DFT results

| Compound | Space group | Case | Functional | Result |
|---|---|---|---|---|
| Ga3Al2PSb3As | Cm, monoclinic | - | PBE | formation enthalpy -0.25 eV atom⁻¹ |
| RbGdS2 | R-3m | (11-20) surface, 6.1 Å film | PBEsol | conduction band minimum below the vacuum level 2.85 eV |
| Zr6CN5(010) surface | Cmmm, orthorhombic | slab thickness = 13.7 Å | PBEsol | calculated electronic band gap 0.00 eV |
| Cd2ZnSSe2 | Cm | (010) surface, 6.3 Å film | HSE06@PBE | ionization energy 6.41 eV |
| AlGa3N2P2 | Pm, monoclinic | - | PBEsol | mean nearest-neighbour (NN) separation for gallium 1.994 Å; mean nearest-neighbour (NN) separation for aluminum 1.955 Å |
| pyrite-type SiP2 | Pa-3 | Ge substituting for Si, 1 in 8 | LDA | D(E) averaged from about 0.4 eV below to about 0.4 eV above E_F 0.146 states/eV per atom |
| MgCd2Zn3O6 | P31m, trigonal | - | PBEsol | cell volume per atom 13.1 Å³ per atom |
| HP3-SiS2(110) surface | - | slab thickness = 13.6 Å | r2SCAN | surface formation energy 0.67 J/m^2 |